Calculated properties

Compound, Symmetry, Case, Method, Result
zinc selenide, -, "bands: hse06, direction: fastest, kelvin: 300, field: 100, length: 50", ensemble Monte Carlo (on r2SCAN's valleys corrected by HSE06), average electron velocity over the first 50 nm at 100 kV/cm 3.45 10⁷ cm/s; electron mobility parallel to the electric field (Monte Carlo) 900 cm2/V·s
barium magnesium oxide (BaMgO2), P3121, -, r²SCAN, density ρ 4.74 g/cm3; signed distance to the hull of all other phases (positive above) 55 meV per atom; atomization energy per atom 5.17 eV/atom
lanthanum zinc silicide (LaZn2Si2), I4/mmm, -, r²SCAN, density ρ 5.81 g/cm3; signed distance to the hull of all other phases (positive above) 33 meV per atom; atomization energy per atom 3.71 eV/atom; N(E_F) 0.35 per eV per atom
strontium tantalum vanadium oxide (Sr4Ta3VO12), R-3, -, r²SCAN, magnetic moment 0.10 μB/atom